Q: What does DFT (r2SCAN) give for V4AuGaN2 (space group P-6m2)?
A: The ΔHf is -0.80 eV per atom.